Computed values

Crystal  Space group  Functional  Reciprocal of the direction-averaged inverse hole effective mass [m0]
MgO$_{2}$Zn  P3m1  PBE  0.816